Computed values

Q: What does r2SCAN+rVV10 give for La4BiPTe2 (space group P2/m, #10)?
A: The colour CIELAB (L*) is 61, the colour CIELAB (a*) is 0.00, the colour CIELAB (b*) is -5 and the colour CIELAB (C*) is 5.

Q: What does r²SCAN give for Ca3Zn4Al7 (space group C2/m, #12)?
A: The colour CIELAB (L*) is 83, the colour CIELAB (a*) is 1, the colour CIELAB (b*) is -2 and the colour CIELAB (C*) is 2.

Task: estimate the r²SCAN result for LaVNiP2 (space group I-4m2, #119).
Answer: colour CIELAB (L*) 74, colour CIELAB (a*) 3, colour CIELAB (b*) 2 and colour CIELAB (C*) 4

Task: estimate the r²SCAN result for CaPd4ZnGa2 (space group R-3m, #166).
Answer: colour CIELAB (L*) 81, colour CIELAB (a*) 1, colour CIELAB (b*) 14 and colour CIELAB (C*) 14

Q: What does r²SCAN give for Yb2Ni3B6 (space group Cmmm, #65)?
A: The colour CIELAB (L*) is 80, the colour CIELAB (a*) is 2, the colour CIELAB (b*) is 4 and the colour CIELAB (C*) is 5.

Q: What does r²SCAN give for AlTi3N2 MAX phase?
A: The colour CIELAB (L*) is 80, the colour CIELAB (a*) is 1, the colour CIELAB (b*) is 0.00 and the colour CIELAB (C*) is 1.

Task: estimate the r²SCAN result for SrV2As2 (space group I4/mmm, #139).
Answer: colour CIELAB (L*) 64, colour CIELAB (a*) 6, colour CIELAB (b*) -5 and colour CIELAB (C*) 8

Task: estimate the r²SCAN result for Ag5ZnGa2 (space group Immm, #71).
Answer: colour CIELAB (L*) 90, colour CIELAB (a*) -1, colour CIELAB (b*) 2 and colour CIELAB (C*) 2